DFT results

r2SCAN with spin-orbit coupling in second variation predicts that Mn3 Ni1 Ta2 (space group #123) has an orbital moment m_L of the most magnetic atom calculated with r²SCAN of -0.010 Bohr magnetons.
r2SCAN+rVV10 gives F6 Mg1 Pd1 Tl2 (space group #139) a formation energy from the elements of -2.35 eV per atom.
r2SCAN meta-GGA predicts that Fe3 Sb4 Th3 (space group #220) has a ρ_calc of 9.75 g/cm3, a formation energy ΔE_cp relative to the most competing phases of 249 meV atom⁻¹, an atomization energy per atom of 4.73 eV per atom and a density of states at the Fermi level of 0.54 per eV per atom.
HSE06 hybrid DFT gives Ba7 I6 O4 (space group #12) a calculated bandgap energy of 2.68 eV.
r2SCAN+rVV10 predicts that Bi1 Cl1 Mn1 O2 (space group #8) has a formation energy from the elements of -1.38 eV per atom.
r2SCAN meta-GGA predicts that Ca1 Mn1 Pb1 (space group #189) has a formation energy from the elements of -0.38 eV per atom.
r2SCAN+U gives F4 In1 Mo1 (space group #109) a magnetic moment of 0.00 μB per atom.
r2SCAN+U predicts that Cl4 F2 Nb1 V1 (space group #12) has a ρ_calc of 3.06 g/cm3.
r2SCAN meta-GGA gives F6 Hf1 Mg1 (space group #225) a magnetic moment of 0.00 μB per atom.
r2SCAN+U gives trirutile-type Li2MoF6 (remark: the magnetic order is undecided) a maximum local moment m_max of 1.11 Bohr magnetons, a magnetic polarization J of 0.23 T and an E(lowest non-FM order) − E(FM) of 0.0 meV per magnetic atom.
r2SCAN+U gives Mn2F5 (space group Pc) a maximum local moment m_max of 4.05 Bohr magnetons, a magnetic polarization J of 0.00 T and an E(lowest non-FM order) − E(FM) of -15 meV per magnetic atom.
r2SCAN meta-GGA gives Ag1 Bi2 K1 O4 (space group #5) a volume per atom of 17.7 Å³/atom.